Calculated properties

DFT-r2SCAN gives Al₈Fe₄Hf (I4/mmm) a number of 5d electrons per hafnium atom in filled states of 3.2, a barycentre of the filled part of the Hf 5d band referenced to the Fermi energy of -2.49 eV, a number of 3d electrons per iron atom in filled states of 7.0, a barycentre of the filled part of the Fe 3d band referenced to the Fermi energy of -2.31 eV, a number of 3p electrons per aluminum atom in filled states of 2.3 and a barycentre of the filled part of the Al 3p band referenced to the Fermi energy of -4.06 eV.